{"formula": "ordered RePtSe2.5Te1.5", "sg": "P3m1, trigonal", "xc": "hybrid DFT (HSE06)", "remark": "doubtful: it includes the strain energy of another functional's geometry", "formation energy [eV/atom]": -0.2}
{"formula": "MnSiAl2", "sg": "I4/mmm, tetragonal", "xc": "MACE-MPA-0 (machine-learned potential)", "formation energy [eV/atom]": -0.2}
{"formula": "Co2PdSiO4", "sg": "Fmm2", "xc": "mBEEF", "formation energy [eV/atom]": -1.5}
{"formula": "ordered SnS0.2Se1.8", "sg": "P3m1, trigonal", "xc": "DFT (LDA)", "remark": "doubtful: it includes the strain energy of another functional's geometry", "formation energy [eV/atom]": -0.4}
{"formula": "LuMgSn2", "sg": "P4/nmm, tetragonal", "xc": "DFT-PBEsol", "formation energy [eV/atom]": -0.5}
{"formula": "LiYBr4", "sg": "P2/m, monoclinic", "xc": "DFT (r2SCAN)", "remark": "doubtful: it includes the strain energy of another functional's geometry", "formation energy [eV/atom]": -2.1}
{"formula": "ordered Mg0.4Cd0.6Se0.6Te0.4", "sg": "R3m, rhombohedral", "xc": "DFT (r2SCAN)", "formation energy [eV/atom]": -0.9}
{"formula": "Nd2CuO4", "sg": "I4/mmm, tetragonal", "xc": "DFT (r2SCAN)", "formation energy [eV/atom]": -2.8}
{"formula": "alpha-WO3", "sg": "P4/nmm, tetragonal", "xc": "TPSS", "formation energy [eV/atom]": -2.1, "experiment": "WO3 (P21/c): formation enthalpy -200.84 kcal/mol (298 K, yellow form)"}
{"formula": "Na2CdPbO4", "sg": "P2/m, monoclinic", "xc": "DFT (r2SCAN)", "formation energy [eV/atom]": -1.5}
{"formula": "V2WSi6", "sg": "C222, orthorhombic", "xc": "DFT (LDA)", "remark": "doubtful: it includes the strain energy of another functional's geometry", "formation energy [eV/atom]": -0.5}
{"formula": "ordered MgMnS1.5Te0.5", "sg": "R3m, rhombohedral", "xc": "PET-OMat-S (machine-learned potential)", "formation energy [eV/atom]": -0.8}